## bare RuAl(110), Cl atom (bonded to Al and 2 Ru of the surface) of reacted AlMeCl2 (split into CH3AlCl (on Ru) and Cl (on Al and Ru)), coverage 1.00 per nm²
r2SCAN on r2SCAN+rVV10 geometries results
remark: other products may be lower
Bader charge of Cl (ground state): -0.65 e
Bader charge of Cl (with the core hole, counting its charge): -0.12 e
adsorbate's gain of Bader electrons with the core hole (which overstates the charge transfer): 0.53

## pristine Mo(110), reaction EtI → C2H5* + I* (EtI = iodoethane), slab cell with a surface area of 1.12 nm²
rev-vdW-DF2//r2SCAN+rVV10 results
remark: not checked against measurements
reaction energy (from the separated reactants to the adsorbed products): -3.37 eV